{"compound": "reaction Ru(tmm)(CO)3* → Ru(tmm)(CO)2* + CO* on Ru(0001)", "system": "tmm: trimethylenemethane", "method": "harmonic transition-state theory on optB88-vdW//rev-vdW-DF2", "remark": "the same calculation in rev-vdW-DF2 missed its lab check on barriers; the saddle is mainly another motion than the bond's breaking", "lg(k_fwd/s⁻¹) at 200 °C": 9.4, "lg(k_fwd/s⁻¹) at 300 °C": 9.9, "lg(k_fwd/s⁻¹) at 400 °C": 10.2, "log10 of the reverse reaction rate per site in s⁻¹ at unit coverages and 300 °C": 1.8, "common logarithm of the reaction probability per molecule striking the surface from the gas at 300 °C": 0.0}